Compound; System; Method; Remark; Result
TMIn on the bare GaP(110) surface; coverage 0.80 per nm², intact; HSE06-D3//r2SCAN+rVV10; "the same calculation in r2SCAN+rVV10 missed its lab check; partly dissociated, with a bond stretched by over 18%; at best metastable, as a reacted form is lower in r2SCAN+rVV10"; adsorption energy (negative if bound) -1.77 eV
Al(C2H5)3 adsorbed on an aluminum-terminated Al3Ti(110) slab precovered with 7.1 bromine atoms per nm²; 1.4 nm² cell; RPBE//rev-vdW-DF2; "the same calculation in rev-vdW-DF2 missed its lab check on clean surfaces; the surface itself rearranges; the layer has a lower arrangement that the search missed; the search may have missed a lower arrangement of the layer; may include a further rebuilding of the surface"; adsorption energy (negative if bound) 0.38 eV
CH3 adsorbed on the Al/Cu-terminated (001) surface of η2-CuAl, indexed with b < c < a; -; RPBE//rev-vdW-DF2; the same calculation in rev-vdW-DF2 missed its lab check; "adsorption energy (negative if bound) -2.09 eV; formation energy (against CH4(g) and H2(g)) 0.28 eV"
Ru/Si-terminated CsCl-type RuSi(110) precovered with 15.4 F per nm², with HF adsorbed; 0.97 nm² cell; r2SCAN+rVV10//rev-vdW-DF2; "the same calculation in rev-vdW-DF2 missed its lab check on clean surfaces; the surface itself rearranges; the layer rearranges into a lower form than its reference; an adsorbed state may be short-lived; the layer has a lower arrangement that the search missed; the search may have missed a lower arrangement of the layer; may include a further rebuilding of the surface; the layer is metastable"; "adsorption energy (negative if bound) -0.24 eV; change in adsorption energy from the clean surface (positive if weaker) -0.03 eV"
SiH3CH3 adsorbate on tetragonal WSi2(112) (Si termination) precovered with N(CH3)2 at 4.0 nm⁻²; 1.24 nm² cell; RPBE//rev-vdW-DF2; the same calculation in rev-vdW-DF2 missed its lab check on clean surfaces; "adsorption energy (negative if bound) 0.20 eV; change in adsorption energy from the clean surface (positive if weaker) 0.05 eV"
PH3 adsorbed on GaN(0001), with three F for every four top Ga atoms; coverage 0.95 per nm², intact; ωB97M-V//r2SCAN+rVV10; "not checked against measurements; the slab has an unscreened polarization field; a bond of the surface opens"; adsorption energy (negative if bound) -1.71 eV
Hf(NMe2)4 adsorbed on hydroxylated MgO(111), with 13.1 bridging OH per nm²; coverage 1.09 per nm², intact; ωB97M-V//r2SCAN+rVV10; not checked against measurements; adsorption energy (negative if bound) -1.11 eV
NO on alpha-cristobalite SiO2(101) bearing 4.9 surface F per nm²; coverage 0.61 per nm², intact; r2SCAN+rVV10; not checked against measurements; adsorption energy (negative if bound) -0.18 eV
Al(CH3)3 adsorbed on Al-terminated RuAl(100) precovered with 1.9 chd per nm²; 1.61 nm² cell, chd: 1,3-cyclohexadiene; r2SCAN+rVV10//rev-vdW-DF2; the same calculation in rev-vdW-DF2 missed its lab check on clean surfaces; adsorption energy (negative if bound) -1.78 eV
CF4/wz-ZnO(10-10) (clean); coverage 0.75 per nm², intact; HSE06-D3//r2SCAN+rVV10; not checked against measurements; adsorption energy (negative if bound) -0.22 eV
chd adsorbed on Ir(111) precovered with 1.9 (MeCp) per nm²; 1.61 nm² cell, chd: 1,3-cyclohexadiene; RPBE//rev-vdW-DF2; the same calculation in rev-vdW-DF2 missed its lab check on clean surfaces; adsorption energy (negative if bound) -0.10 eV
SiH2(NHtBu)2 adsorbed on a free monolayer of WSe2; coverage 0.66 per nm², intact; HSE06-D3//r2SCAN+rVV10; not checked against measurements; adsorption energy (negative if bound) -1.00 eV
NH2 adsorbed on clean zinc-blende ZnS(110); coverage 0.82 per nm², intact; RPBE-D3//r2SCAN+rVV10; the same calculation in r2SCAN+rVV10 missed its lab check; adsorption energy (negative if bound) -1.07 eV
CH3CH2I on the dmpd-covered Ru(0001) surface (1.3 dmpd nm⁻²); 1.59 nm² cell, dmpd: 2,4-dimethylpentadienyl; optB88-vdW//rev-vdW-DF2; the same calculation in rev-vdW-DF2 missed its lab check on clean surfaces; adsorption energy (negative if bound) -1.29 eV
CoCp(CO)2 adsorbed on Si0.5Ge0.5(100), with OH on each dimer's Si and H on its Ge, on alternate sides of the row; coverage 0.82 per nm², intact; RPBE-D3//r2SCAN+rVV10; "not checked against measurements; one random arrangement of the alloy"; adsorption energy (negative if bound) -0.65 eV
Ni(iPr-dad)2 adsorbed on Ni/Si-terminated NiSi(111) precovered with 3.9 Cl per nm²; 1.54 nm² cell, iPr-dad: 1,4-diisopropyl-1,4-diazabutadiene; rev-vdW-DF2; "this method missed its lab check on clean surfaces; includes a transfer of charge that depends on the cell, and is probably overstated; the search may have missed a lower arrangement of the layer"; adsorption energy (negative if bound) -1.39 eV
chd adsorbed on Mo(110) precovered with 1.1 PhMe per nm²; 1.75 nm² cell, chd: 1,3-cyclohexadiene; rev-vdW-DF2; this method missed its lab check on clean surfaces; adsorption energy (negative if bound) -2.54 eV
AlCl3 adsorbed on the CH2CHCH2-precovered (3.3 nm⁻²), Al/Co-terminated CoAl(110) surface; 0.91 nm² cell; rev-vdW-DF2; this method missed its lab check on clean surfaces; adsorption energy (negative if bound) -2.32 eV
HBr/a-Al2O3, clean amorphous surface; coverage 0.90 per nm², intact; RPBE-D3//r2SCAN+rVV10; "not checked against measurements; one small patch, and a learned potential made the glass; at best metastable, as a reacted form is lower in r2SCAN+rVV10"; adsorption energy (negative if bound) -0.52 eV
SiCl4 on Si-terminated PtSi(011) (cell axes b < a < c) pre-covered with 5.1 F/nm²; 1.58 nm² cell; optB88-vdW//rev-vdW-DF2; the same calculation in rev-vdW-DF2 missed its lab check on clean surfaces; "adsorption energy (negative if bound) -0.51 eV; change in adsorption energy from the clean surface (positive if weaker) 0.00 eV"
AlH(CH3)2* on Al-terminated Al3Ta(110) precovered by N(CH3)2* at 3.6 nm⁻²; 1.4 nm² cell; optB88-vdW//rev-vdW-DF2; the same calculation in rev-vdW-DF2 missed its lab check on clean surfaces; "adsorption energy (negative if bound) -1.02 eV; change in adsorption energy from the clean surface (positive if weaker) 0.63 eV"
AlH(CH3)2 adsorbed on the CH2CHCH2-precovered (3.2 nm⁻²), Al/Ni-terminated NiAl(110) surface; 0.94 nm² cell; optB88-vdW//rev-vdW-DF2; the same calculation in rev-vdW-DF2 missed its lab check on clean surfaces; "adsorption energy (negative if bound) -1.75 eV; change in adsorption energy from the clean surface (positive if weaker) -0.02 eV"
Mo(N(CH3)2)4 on the Si termination of Mo5Si3(110); -; RPBE//rev-vdW-DF2; "the same calculation in rev-vdW-DF2 missed its lab check; some starts fell apart, so it may be short-lived"; "adsorption energy (negative if bound) 0.01 eV; formation energy (against Mo(s), CH4(g), NH3(g) and H2(g)) 10.94 eV"
Si3H8 adsorbed on Si-terminated Mo3Si(110) precovered with 8.9 Si per nm²; 1.35 nm² cell; r2SCAN+rVV10//rev-vdW-DF2; the same calculation in rev-vdW-DF2 missed its lab check on clean surfaces; adsorption energy (negative if bound) -0.54 eV